First-principles data

Within r2SCAN+D3(BJ), TiBr2I2 (Cmmm, orthorhombic) is found to have a mean atomic volume of 32.3 Å³/atom.